Q: What does r2SCAN meta-GGA give for V<sub>5</sub>Ir<sub>2</sub>Si [#25] (spin polarization neglected)?
A: The calculated density is 10.45 g/cm³, the cohesion energy is 5.86 eV atom⁻¹ and the density of states at the Fermi level is 0.918 per eV per atom.

Q: What does r2SCAN+U give for MgCrMoO<sub>4</sub> [#74]?
A: The calculated density is 4.99 g/cm³ and the E<sub>compound</sub> − E<sub>competing</sub> phases is 12 meV/atom.

Q: What does r2SCAN meta-GGA give for AgCo<sub>3</sub>CrS<sub>5</sub> [#160]?
A: The calculated density is 4.41 g/cm³, the E<sub>compound</sub> − E<sub>competing</sub> phases is 40 meV/atom and the cohesion energy is 4.11 eV atom⁻¹.

Q: What does r2SCAN+U give for BaFe<sub>4</sub>O<sub>7</sub> [#176]?
A: The calculated density is 4.91 g/cm³ and the E<sub>compound</sub> − E<sub>competing</sub> phases is -23 meV/atom.

Task: estimate the r2SCAN meta-GGA result for Na<sub>2</sub>PbTiO<sub>4</sub> [#5] (spin polarization neglected).
Answer: calculated density 4.97 g/cm³

Q: What does r2SCAN meta-GGA give for SrPdAl<sub>2</sub>H<sub>2</sub> [#63] (spin polarization neglected)?
A: The calculated density is 4.75 g/cm³, the cohesion energy is 3.37 eV atom⁻¹ and the density of states at the Fermi level is 0.20 per eV per atom.

Q: What does DFT (PBE) give for ScAlO<sub>3</sub> [#15]?
A: The calculated density is 3.47 g/cm³, the E<sub>compound</sub> − E<sub>competing</sub> phases is 20 meV/atom and the cohesion energy is 6.63 eV atom⁻¹.
Measurements on ScAlO3 (perovskite, Pnma) find a density of 4.28 g/cm³.

Q: What does r2SCAN meta-GGA give for SrAl<sub>2</sub>Sn<sub>2</sub> [#164]?
A: The calculated density is 4.48 g/cm³, the E<sub>compound</sub> − E<sub>competing</sub> phases is 38 meV/atom, the cohesion energy is 3.42 eV atom⁻¹ and the density of states at the Fermi level is 0.13 per eV per atom.

Task: estimate the DFT (PBE) result for NaAuTe [#194].
Answer: calculated density 6.92 g/cm³, E<sub>compound</sub> − E<sub>competing</sub> phases 1 meV/atom, cohesion energy 2.72 eV atom⁻¹ and density of states at the Fermi level 0.041 per eV per atom

Q: What does r2SCAN meta-GGA give for LiNiZn<sub>2</sub> [#225]?
A: The calculated density is 6.70 g/cm³, the E<sub>compound</sub> − E<sub>competing</sub> phases is 2 meV/atom, the cohesion energy is 2.52 eV atom⁻¹ and the density of states at the Fermi level is 0.37 per eV per atom.

Task: estimate the r2SCAN meta-GGA result for K2Pd3S4 [Fmmm].
Answer: calculated density 4.12 g/cm³, E<sub>compound</sub> − E<sub>competing</sub> phases -30 meV/atom and cohesion energy 3.70 eV atom⁻¹

Q: What does r2SCAN+U give for FeAu<sub>3</sub>F<sub>6</sub> [#162]?
A: The calculated density is 8.00 g/cm³.

Q: What does r2SCAN+rVV10 give for CsKGe2I6 [R3]?
A: The calculated density is 4.28 g/cm³, the E<sub>compound</sub> − E<sub>competing</sub> phases is 24 meV/atom and the cohesion energy is 2.71 eV atom⁻¹.

Q: What does r2SCAN meta-GGA give for K<sub>2</sub>CuF<sub>4</sub> [#64]?
A: The calculated density is 3.35 g/cm³ and the cohesion energy is 3.86 eV atom⁻¹.
As measured, K2CuF4 (phase not stated) has a density of 3.29 g/cm³.

Task: estimate the r2SCAN meta-GGA result for K<sub>2</sub>NaBF<sub>6</sub> [#225].
Answer: calculated density 3.18 g/cm³, E<sub>compound</sub> − E<sub>competing</sub> phases 279 meV/atom and cohesion energy 4.27 eV atom⁻¹

Q: What does r2SCAN meta-GGA give for Ba<sub>2</sub>YWO<sub>6</sub> [#225]?
A: The calculated density is 7.21 g/cm³, the E<sub>compound</sub> − E<sub>competing</sub> phases is 22 meV/atom, the cohesion energy is 6.45 eV atom⁻¹ and the density of states at the Fermi level is 0.30 per eV per atom.